Calculated properties

When the neutral oxygen vacancy in orthorhombic NiLaB$_{3}$O$_{7}$ in No. 67 (O-rich regime) is calculated with r2SCAN+U, the E$_{form}$ is 6.5 eV. We ran r2SCAN meta-GGA on hexagonal MnNbSi in No. 189 and found that its rigidity modulus is 109 GPa and its Young's modulus E is 266 GPa. We ran r2SCAN meta-GGA on PrPd2In in P63/mmc and found that its rigidity modulus is 35 GPa and its Young's modulus E is 93 GPa. When Ba3In2O6 in I4/mmm is calculated with a calculation of effective masses (r2SCAN on HSE06's structure, without spin-orbit coupling), the energy separation between the CBM and the opposite-spin conduction band edge is 0.00 eV, the CB to CB+1 separation ΔE at the CBM k-point is 1.62 eV, the minimum energy spacing between the highest and second-highest valence bands near the band edge is 0.01 eV, the m$_{h}$* along the lightest direction is 0.68 m_0, the energy separation between the VBM and the opposite-spin valence band edge is 0.00 eV and the splitting between the top two valence bands at the VBM is 0.03 eV. When orthorhombic Ir$_{3}$TaMg$_{2}$ in No. 65 is calculated with r2SCAN meta-GGA, the elongation of the crystal's equilibrium form is 1.03, the degree of flatness of the equilibrium particle shape is 1.06, the weighted surface energy of the Wulff shape is 2.20 J/m^2, the 5 nm particle formation energy is -0.383 eV atom⁻¹ and the sphericity (Wulff construction) is 0.94. When monoclinic VSn$_{7}$Zn$_{8}$Ag$_{16}$Te$_{8}$S$_{24}$ in No. 8 is calculated with r2SCAN+rVV10, the incompressibility is 59 GPa. We ran r2SCAN meta-GGA on rhombohedral BiRbTe$_{2}$ in No. 166 and found that its formation energy from the elements is -0.7 eV atom⁻¹. We ran the study of a defect in HSE06 (with r2SCAN's lattice and size correction) on Al on Sn's site in SnSiO3 in P2/c and found that its E$_{C}$ − E$_{D}$ (HSE06) is 1.03 eV, its defect acceptor ionization energy E$_{A}$ − E$_{V}$ calculated with HSE06 is 2.43 eV and its deepest defect energy level above the VBM or below the CBM, whichever is closer (DFT-HSE06) is 1.03 eV. When K2ZnS2 in Ibam is calculated with r2SCAN+rVV10, the rigidity modulus is 13 GPa and the Young's modulus E is 35 GPa. When the (114) surface of tetragonal V$_{5}$SiC$_{2}$ in No. 140 is calculated with r2SCAN meta-GGA, the work function Φ is 4.2 eV. We ran HSE06+D3 on orthorhombic AlAsO$_{3}$ in No. 62 and found that its calculated bandgap energy is 4.9 eV. When the (111) surface of cubic Pd$_{3}$YS$_{4}$ in No. 223 is calculated with r2SCAN+rVV10, the specific surface energy is 1.0 J/m^2.